compound & space group & theory & result \\
\hline
ScAg2 & I4/mmm & r2SCAN & electrons per atom (filled shells, Sc 3d) 1.9; band centre from the Fermi level (filled shells, Sc 3d) -1.94 eV; electrons per atom (filled shells, Ag 4d) 9.8; band centre from the Fermi level (filled shells, Ag 4d) -5.25 eV \\
C13H16N4O5 & Cc & r2SCAN+rVV10 & electrons per atom (filled shells, C 2p) 2.6; band centre from the valence band top (filled shells, C 2p) -5.58 eV; electrons per atom (filled shells, H 1s) 0.6; band centre from the valence band top (filled shells, H 1s) -6.50 eV; electrons per atom (filled shells, O 2p) 4.7; band centre from the valence band top (filled shells, O 2p) -4.49 eV \\
Na4UO2(CO3)3 & P-3c1 & r2SCAN & electrons per atom (filled shells, U 6d) 1.7; band centre from the valence band top (filled shells, U 6d) -3.53 eV; electrons per atom (filled shells, U 5f) 2.5; band centre from the valence band top (filled shells, U 5f) -1.63 eV; electrons per atom (filled shells, C 2p) 1.4; band centre from the valence band top (filled shells, C 2p) -5.35 eV \\
orthorhombic Ti$_3$Cr$_2$Ga$_6$ & No. 59 & r2SCAN & electrons per atom (filled shells, Ti 3d) 3.0; band centre from the Fermi level (filled shells, Ti 3d) -1.73 eV; electrons per atom (filled shells, Cr 3d) 5.0; band centre from the Fermi level (filled shells, Cr 3d) -2.22 eV; electrons per atom (filled shells, Ga 4s) 1.1; band centre from the Fermi level (filled shells, Ga 4s) -6.80 eV \\